Compound & Symmetry & System & Functional & Remark & Strain component in the direction normal to (001) [%] \\
\hline
TiZrPb₂O₆ & No. 99 & biaxially strained by +0.8% in the (001) plane & PBEsol & - & -1.236 \\
Zr₂SrBaO₆ & No. 123 & biaxially strained by -1.5% in the (001) plane & PBEsol & - & 0.762 \\
CuNi2O4 & Fd-3m & +0.8% biaxial strain in the (001) plane & PBEsol & doubtful & -1.211 \\
Ni₂Fe₃ & No. 123 & biaxially strained by +1.2% in the (001) plane & PBE & - & -1.213 \\
BiYSbO₄Br & No. 139 & biaxially strained by +1.5% in the (001) plane & PBEsol & - & -1.240 \\
Ni₃Pd₃FeMn & No. 115 & biaxially strained by +0.5% in the (001) plane & PBEsol & - & -0.573 \\
MgNaAs & No. 129 & biaxially strained by -2.4% in the (001) plane & PBE & - & 1.404 \\
MnCuCd2 & P4/mmm & +1.2% biaxial strain in the (001) plane & PBE & - & -2.035 \\
GaIn₃Se₄ & No. 121 & biaxially strained by +1% in the (001) plane & LDA & - & -0.513 \\
Cu2CdSiSe4 & I-4 & -1.2% biaxial strain in the (001) plane & PBEsol & - & 1.580 \\
MnCuSb & No. 119 & biaxially strained by +2% in the (001) plane & PBE & - & -2.177 \\
TiVO4 & I-4m2 & +1.2% biaxial strain in the (001) plane & PBE & - & -1.795 \\
tetragonal Ruddlesden-Popper Hf₂Sr₃O₇ & - & biaxially strained by -1.6% in the (001) plane & r²SCAN & - & 0.908 \\
Al₃Ga₃Zr₂ & No. 119 & biaxially strained by -0.8% in the (001) plane & PBEsol & - & 0.397 \\
Ti₂ZrHf₂N₅ & No. 139 & biaxially strained by +0.75% in the (001) plane & PBEsol & - & -0.315 \\
Mg2SnSiN4 & I-4 & -2% biaxial strain in the (001) plane & PBEsol & - & 2.700 \\
anatase TiO₂ & - & biaxially strained by +1.5% in the (001) plane & PBEsol & - & -2.127 \\
Ti₃ZrO₈ & No. 115 & biaxially strained by -1.2% in the (001) plane & PBE & - & 1.698 \\
defect chalcopyrite Ga₂CdSe₄ & - & biaxially strained by +3% in the (001) plane & r²SCAN & - & -3.643 \\
AlFe₂Mo & No. 139 & biaxially strained by -3% in the (001) plane & PBE & - & 3.049 \\
LiC & No. 71 & biaxially strained by +4.5% in the (001) plane & PBEsol & doubtful & -1.457 \\
Cr₂As & No. 129 & biaxially strained by +2% in the (001) plane & LDA & - & -1.402 \\
Fe₂Si₅ & No. 123 & biaxially strained by +3% in the (001) plane & PBE & - & -1.174 \\
α-Ta₅Si₃ & No. 140 & biaxially strained by +1.6% in the (001) plane & PBEsol & - & -1.180 \\